1. O_i near the a-La2O3/a-SiO2 interface, interface 1, depth 3.3 Å into a-La2O3, CN(La) = 3 and CN(O) = 1 for charge 0, CN(La) = 4 for charge -2: r²SCAN (remark: one site in one model; shallow levels aren't counted; the defect moves or rebonds away from this site) stable charge with the Fermi level at the VBM of amorphous La2O3 0.00 e, stable charge with the Fermi level at the CBM of amorphous La2O3 -2 e